At the r²SCAN+U level, HoCoO3 (Pnma) shows a nearest-neighbour bond length d(Co–O) of 1.91 angstrom and a nearest-neighbour bond length d(Ho–O) of 2.21 angstrom.

According to r2SCAN, SrCeAlS$_{4}$ (P2$_{1}$/m, #11) has a nearest-neighbour bond length d(Al–S) of 2.22 angstrom, a nearest-neighbour bond length d(Ce–S) of 2.86 angstrom and a nearest-neighbour bond length d(Sr–S) of 2.96 angstrom.

According to r2SCAN, BiZnF$_{5}$ (C2/c, #15) has a nearest-neighbour bond length d(Zn–F) of 1.96 angstrom and a nearest-neighbour bond length d(Bi–F) of 2.22 angstrom.

According to r²SCAN+U, K$_{3}$Fe$_{5}$(PO$_{4}$)$_{6}$ (C2/c, #15) has a nearest-neighbour bond length d(P–O) of 1.51 angstrom, a nearest-neighbour bond length d(Fe–O) of 1.89 angstrom and a nearest-neighbour bond length d(K–O) of 2.59 angstrom.

According to r²SCAN+rVV10, C$_{2}$S$_{7}$Cl$_{6}$ (P$\bar{1}$, #2) has a nearest-neighbour bond length d(C–Cl) of 1.77 angstrom, a nearest-neighbour bond length d(C–S) of 1.83 angstrom and a nearest-neighbour S–S distance of 2.03 angstrom.

According to r2SCAN, BaNiSi (P2$_{1}$3, #198) has a nearest-neighbour bond length d(Ni–Si) of 2.31 angstrom and a nearest-neighbour bond length d(Ba–Ni) of 2.87 angstrom.

According to r2SCAN, Zr$_{3}$Ti$_{3}$Ga$_{2}$Si (P$\bar{6}$2m, #189) has a nearest-neighbour bond length d(Ti–Si) of 2.57 angstrom, a nearest-neighbour bond length d(Ti–Ga) of 2.74 angstrom and a nearest-neighbour bond length d(Zr–Si) of 2.86 angstrom.

At the r²SCAN+rVV10 level, C$_{11}$H$_{15}$Cl$_{2}$N$_{2}$O$_{3}$Re (P2$_{1}$, #4) shows a nearest-neighbour bond length d(N–H) of 1.03 angstrom, a nearest-neighbour bond length d(H–C) of 1.08 angstrom, a nearest-neighbour bond length d(C–O) of 1.22 angstrom, a nearest-neighbour bond length d(N–C) of 1.35 angstrom, a nearest-neighbour bond length d(Re–O) of 1.68 angstrom and a nearest-neighbour bond length d(Re–Cl) of 2.33 angstrom.

At the r²SCAN+rVV10 level, Tl$_{3}$PbIn$_{3}$I$_{8}$ (R$\bar{3}$m, #166) shows a nearest-neighbour bond length d(Pb–I) of 3.27 angstrom, a nearest-neighbour bond length d(In–I) of 3.43 angstrom and a nearest-neighbour bond length d(Tl–I) of 3.46 angstrom.

At the r2SCAN level, Hf$_{5}$PdSb$_{3}$ (P6$_{3}$/mcm, #193) shows a nearest-neighbour bond length d(Hf–Pd) of 2.75 angstrom, a nearest-neighbour Hf–Hf distance of 2.87 angstrom and a nearest-neighbour bond length d(Hf–Sb) of 2.95 angstrom.

According to r2SCAN, ordered Rb$_{1.5}$Na$_{0.5}$AgH$_{3}$ (P$\bar{3}$m1, #164) has a nearest-neighbour bond length d(Ag–H) of 1.78 angstrom, a nearest-neighbour bond length d(Na–H) of 2.45 angstrom and a nearest-neighbour bond length d(Rb–H) of 2.82 angstrom.

According to r2SCAN, La4ZnC (C2/c) has a nearest-neighbour bond length d(La–C) of 2.50 angstrom and a nearest-neighbour bond length d(La–Zn) of 3.05 angstrom.

At the r²SCAN+U level, LiNiCo2F8 (Cmmm) shows a nearest-neighbour bond length d(Co–F) of 1.92 angstrom, a nearest-neighbour bond length d(Ni–F) of 2.00 angstrom and a nearest-neighbour bond length d(Li–F) of 2.02 angstrom.

At the r²SCAN+rVV10 level, SnGe$_{2}$Te$_{4}$ (C2/m, #12) shows a nearest-neighbour bond length d(Ge–Te) of 2.82 angstrom and a nearest-neighbour bond length d(Sn–Te) of 3.01 angstrom.

At the r2SCAN level, Fe3AlSi2 (P4/mmm) shows a nearest-neighbour bond length d(Fe–Si) of 2.33 angstrom and a nearest-neighbour bond length d(Fe–Al) of 2.46 angstrom.

At the r2SCAN level, Li$_{2}$ScNpSe$_{4}$ (P2/m, #10) shows a nearest-neighbour bond length d(Sc–Se) of 2.74 angstrom, a nearest-neighbour bond length d(Li–Se) of 2.76 angstrom and a nearest-neighbour bond length d(Np–Se) of 2.90 angstrom.

At the r²SCAN+rVV10 level, C$_{9}$H$_{13}$Ga (P$\bar{1}$, #2) shows a nearest-neighbour bond length d(C–H) of 1.09 angstrom, a nearest-neighbour C–C distance of 1.39 angstrom and a nearest-neighbour bond length d(Ga–C) of 1.96 angstrom.

At the r2SCAN level, Na$_{2}$NpF$_{6}$ (C2, #5) shows a nearest-neighbour bond length d(Np–F) of 2.19 angstrom and a nearest-neighbour bond length d(Na–F) of 2.26 angstrom.

At the r2SCAN level, Ag$_{2}$SnBi (P4/mmm, #123) shows a nearest-neighbour Ag–Ag distance of 2.94 angstrom, a nearest-neighbour bond length d(Ag–Sn) of 3.06 angstrom and a nearest-neighbour bond length d(Ag–Bi) of 3.22 angstrom.

According to r²SCAN+rVV10, Tl$_{2}$PaPuS$_{4}$ (P2/m, #10) has a nearest-neighbour bond length d(Pa–S) of 2.73 angstrom, a nearest-neighbour bond length d(Pu–S) of 2.82 angstrom and a nearest-neighbour bond length d(Tl–S) of 3.20 angstrom.

At the r2SCAN level, Hf$_{2}$VB$_{2}$ (P4/mbm, #127) shows a nearest-neighbour B–B distance of 1.84 angstrom, a nearest-neighbour bond length d(Hf–B) of 2.51 angstrom and a nearest-neighbour bond length d(V–B) of 2.54 angstrom.

According to r2SCAN, Gd$_{3}$(BO$_{3}$)$_{2}$F$_{3}$ (C2/c, #15) has a nearest-neighbour bond length d(B–O) of 1.37 angstrom and a nearest-neighbour bond length d(Gd–F) of 2.28 angstrom.

According to r2SCAN, Mg$_{3}$In$_{2}$Sn$_{4}$ (C2/m, #12) has a nearest-neighbour bond length d(Mg–Sn) of 3.12 angstrom and a nearest-neighbour bond length d(In–Sn) of 3.17 angstrom.

At the r2SCAN level, RbOsIrP2 (I-4m2) shows a nearest-neighbour bond length d(Ir–P) of 2.33 angstrom, a nearest-neighbour bond length d(Os–P) of 2.33 angstrom and a nearest-neighbour bond length d(Rb–P) of 3.56 angstrom.

At the r2SCAN level, Gd$_{2}$BiAuO$_{6}$ (P$\bar{1}$, #2) shows a nearest-neighbour bond length d(Au–O) of 2.00 angstrom, a nearest-neighbour bond length d(Gd–O) of 2.25 angstrom and a nearest-neighbour bond length d(Bi–O) of 2.37 angstrom.

According to r2SCAN, ZrCu$_{2}$Zn$_{9}$ (I4$_{1}$/amd, #141) has a nearest-neighbour Zn–Zn distance of 2.46 angstrom, a nearest-neighbour bond length d(Cu–Zn) of 2.49 angstrom and a nearest-neighbour bond length d(Zr–Zn) of 3.11 angstrom.

According to r2SCAN, SmPd3S4 (Pm-3n) has a nearest-neighbour bond length d(Pd–S) of 2.37 angstrom and a nearest-neighbour bond length d(Sm–S) of 2.90 angstrom.

According to r2SCAN, Pd$_{4}$Pt$_{5}$Ge$_{4}$ (I4/m, #87) has a nearest-neighbour bond length d(Pd–Ge) of 2.47 angstrom and a nearest-neighbour bond length d(Pt–Ge) of 2.55 angstrom.

According to r²SCAN+rVV10, RbSrMgBr$_{5}$ (C2/c, #15) has a nearest-neighbour bond length d(Mg–Br) of 2.49 angstrom, a nearest-neighbour bond length d(Sr–Br) of 2.92 angstrom and a nearest-neighbour bond length d(Rb–Br) of 3.30 angstrom.

At the r²SCAN+rVV10 level, Mn$_{2}$CrTe$_{6}$ (P$\bar{3}$1m, #162) shows a nearest-neighbour bond length d(Mn–Te) of 2.70 angstrom and a nearest-neighbour bond length d(Cr–Te) of 2.71 angstrom.

At the r²SCAN+rVV10 level, CsK$_{2}$In$_{3}$Br$_{6}$ (C2/m, #12) shows a nearest-neighbour bond length d(In–Br) of 2.92 angstrom, a nearest-neighbour bond length d(K–Br) of 3.22 angstrom and a nearest-neighbour bond length d(Cs–Br) of 3.52 angstrom.

At the r2SCAN level, CaTi$_{4}$S$_{8}$ (R$\bar{3}$m, #166) shows a nearest-neighbour bond length d(Ti–S) of 2.42 angstrom and a nearest-neighbour bond length d(Ca–S) of 2.67 angstrom.